With rev-vdW-DF2, we obtain for breakdown of CC(O)O already adsorbed on copper (111) into CO2* and adsorbed C (remark: not checked against measurements) a reaction energy (each species adsorbed separately) of 0.43 eV. Calculations on a Ga atom (bonded to 4 O at 1.81 to 1.89 Å) in non-crystalline Ga-Zn oxide of metal composition Ga:Zn = 5:1 (no defects, quench #2) with r²SCAN (remark: such values missed their lab check; a learned potential made the glass) yield a quadrupole coupling C_Q of ⁷¹Ga of 30.4 MHz and a field-gradient asymmetry η of 0.34.